DFT results

rev-vdW-DF2 predicts that Pd(111) with O at the transition state for inward diffusion (the weakest-bound atom of a 10.1 O atoms/nm² adlayer (6 per cell), others kept on the surface, between its most stable site within 2.15 Å below the surface and that 2.15–4.3 Å deep) (remark: the saddle leads to a state with another adatom moved) has a vibrational frequency of O in the fixed host (lower of two modes across the path) of 478 cm⁻¹ and a vibrational frequency of O in the fixed host (higher of two modes across the path) of 611 cm⁻¹.